First-principles data

compound, symmetry, theory, shear modulus G [GPa], elastic modulus [GPa]
α-tantalum hemicarbide, -, r2SCAN, 149, 378
Si₇P₉H₃, P3, r2SCAN, 21, 48